Cu3Sc3SiSe8 (space group P-4), -1.2% biaxial strain in the (001) plane | HSE06 | strain perpendicular to the (001) plane 1.766 %
trigonal Al2Ga4Sb3P3 (space group P3m1, #156) | PBEsol | GH 35.80 GPa | isotropic Young's modulus in the Voigt–Reuss–Hill (VRH) scheme 90.26 GPa | stiffness matrix element C11 112.8 GPa | stiffness matrix element C12 38.80 GPa | stiffness matrix element C13 29.90 GPa | stiffness matrix element C33 144.2 GPa
orthorhombic Pt2Mo (space group Immm, #71), [010] axis strained by -3%, remaining dimensions unchanged | r2SCAN | average nearest-neighbor distance ⟨dNN⟩ 2.714 angstrom | distance from molybdenum to the closest atom in its first coordination shell 2.724 angstrom | d_max from Mo to its first coordination shell 2.798 angstrom
triclinic MoLuO4Br (space group P-1, #2), +0.8% strain applied along the [001] axis | PBEsol | calculated bandgap energy 2.0 eV